Calculated properties

Crystal & Space group & Theory & Remark & Maximum zone-center phonon frequency (no LO-TO splitting) [1/cm] \\
\hline
SrLaCuTe2S & Cmcm & r2SCAN+rVV10 & without LO-TO splitting & 281 \\
barium copper arsenide (BaCuAs) & P-6m2 & r2SCAN+rVV10 & without LO-TO splitting & 186 \\
indium chromium chloride (In3Cr2Cl9) & P63/mmc & r2SCAN+U+rVV10 & has imaginary modes; without LO-TO splitting & 375 \\
barium lanthanum palladium oxide (BaLa2PdO5) & P4/mbm & r²SCAN & without LO-TO splitting & 662 \\